Calculated properties

We ran r²SCAN+rVV10 on P6₃mc PbI₂(0001) covered by Fm3̄m Au(111) and found that its closest atomic contact across the interface is 3.13 Å and its interface dipole is 0.849 eV.

We ran r²SCAN+rVV10 on Pnma NiGe(001) on I-42d AgInTe2(001) and found that its closest atomic contact across the interface is 2.49 Å and its interface dipole is -0.763 eV.

When Fd-3m C(110) on F-43m TaRuSb(110) is calculated with r²SCAN+rVV10, the closest atomic contact across the interface is 2.14 Å.

We ran r²SCAN+rVV10 on C2/c ZnSiO₃(100) covered by Fm3̄m Cu(111) and found that its closest atomic contact across the interface is 2.11 Å.

We ran r²SCAN+rVV10 on Fd3̄m C(100) covered by Pm3̄m NbRh₃(100) and found that its closest atomic contact across the interface is 2.07 Å.

We ran r²SCAN+rVV10 on Fm3̄m HgF₂(110) covered by Pm3̄m ScAl₃(110) and found that its closest atomic contact across the interface is 1.77 Å and its interface dipole is -1.94 eV.

When Fm-3m Rb2O(110) on P41212 SiO2(001), fit 4 is calculated with r²SCAN+rVV10, the closest atomic contact across the interface is 1.57 Å.

When I4̄2d CdSiAs₂(110) covered by Cmcm TiSi₂(001) is calculated with r²SCAN+rVV10, the closest atomic contact across the interface is 2.30 Å and the interface dipole is 0.0771 eV.

We ran r²SCAN+rVV10 on Fd3̄m C(111) covered by I4̄2d AgGaS₂(101) and found that its closest atomic contact across the interface is 1.86 Å.

When P4₂/mnm MgF₂(101) covered by P6₃/mmc Mo₂GaC(0001), fit 4 is calculated with r²SCAN+rVV10, the closest atomic contact across the interface is 2.20 Å and the interface dipole is 0.638 eV.

When Fm3̄m Co₂MnAl(111) covered by Fm3̄m AcH₂(111) is calculated with r²SCAN+rVV10, the closest atomic contact across the interface is 1.83 Å.

We ran r²SCAN+rVV10 on Cm B₄C(010) covered by P6₃/mmc BaAgSb(101̄2) and found that its closest atomic contact across the interface is 2.19 Å.

We ran r²SCAN+rVV10 on I4̄ BAsO₄(100) covered by P4/mcc TaTe₄(100) and found that its closest atomic contact across the interface is 2.89 Å and its interface dipole is -0.0508 eV.

When I4/mmm Bi₂O₂Se(101) covered by P3̄m1 Ag₂F(011̄1) is calculated with r²SCAN+rVV10, the closest atomic contact across the interface is 2.36 Å and the interface dipole is 0.888 eV.

When Cmcm Al₂TiO₅(011) covered by I4/m Ti₅Se₄(110) is calculated with r²SCAN+rVV10, the closest atomic contact across the interface is 2.03 Å and the interface dipole is 0.144 eV.

When C2/c Ba₂ZnO₃(010) covered by Fm3̄m Ag(111), fit 2 is calculated with r²SCAN+rVV10, the closest atomic contact across the interface is 2.38 Å and the interface dipole is 2.23 eV.

We ran r²SCAN+rVV10 on R3̄m RbPrSe₂(101̄4) covered by P4/mbm Hf₃Si₂(110) and found that its closest atomic contact across the interface is 2.62 Å and its interface dipole is 1.52 eV.

We ran r²SCAN+rVV10 on Fd3̄m Si(100) covered by Pmmn Ag₃Sn(001) and found that its closest atomic contact across the interface is 2.58 Å and its interface dipole is -0.457 eV.

When Fd-3m LaMg2(110) on P41212 SiO2(100) is calculated with r²SCAN+rVV10, the closest atomic contact across the interface is 2.01 Å.

When Fd3̄m MgAl₂O₄(110) covered by Pm3̄m Ba₃SnO(110) is calculated with r²SCAN+rVV10, the closest atomic contact across the interface is 2.51 Å and the interface dipole is -0.860 eV.

When Pm-3m Sc3InN(110) on Pm-3m LaAlO3(110) is calculated with r²SCAN+rVV10, the closest atomic contact across the interface is 2.01 Å and the interface dipole is 0.0658 eV.

When Fdd2 Au₂O₃(110) covered by Cmcm Sr₂Ta₂O₇(010) is calculated with r²SCAN+rVV10, the closest atomic contact across the interface is 2.04 Å.

When P6₃/mmc WS₂(0001) covered by R3c BiAlO₃(112̄0) is calculated with r²SCAN+rVV10, the closest atomic contact across the interface is 2.73 Å and the interface dipole is 0.0160 eV.

We ran r²SCAN+rVV10 on Cmcm Ta₃N₅(001) covered by Cmcm ScSi(001) and found that its closest atomic contact across the interface is 2.13 Å and its interface dipole is -0.0428 eV.

We ran r²SCAN+rVV10 on Amm2 KNbO₃(100) covered by P6̄m2 NbN(101̄0) and found that its closest atomic contact across the interface is 1.87 Å and its interface dipole is 3.48 eV.

We ran r²SCAN+rVV10 on Fm3̄m RbF(100) covered by Cmcm TaB(010) and found that its closest atomic contact across the interface is 2.07 Å.

We ran r²SCAN+rVV10 on P6₃mc CdS(101̄0) covered by C2/m CuAl(101̄) and found that its closest atomic contact across the interface is 2.28 Å and its interface dipole is -0.327 eV.

When Pnma SrHfO₃(001) covered by Fm3̄m PtSn₂(110) is calculated with r²SCAN+rVV10, the closest atomic contact across the interface is 2.11 Å and the interface dipole is 1.19 eV.

When Cmcm NbB(010) on Fm-3m MgO(100) is calculated with r²SCAN+rVV10, the closest atomic contact across the interface is 2.44 Å and the interface dipole is 2.11 eV.

We ran r²SCAN+rVV10 on Pmn2₁ Cu₂CdSiSe₄(110) covered by P6₃/mmc Hf(101̄0) and found that its closest atomic contact across the interface is 2.58 Å and its interface dipole is -0.456 eV.

When C2/c LaNbO₄(010) covered by P4₂/mnm TaO₂(110) is calculated with r²SCAN+rVV10, the closest atomic contact across the interface is 1.93 Å and the interface dipole is 0.335 eV.

When P4/nmm CuMnAs(100) on Pmn21 Ag3AsS4(010) is calculated with r²SCAN+rVV10, the closest atomic contact across the interface is 2.33 Å and the interface dipole is -0.880 eV.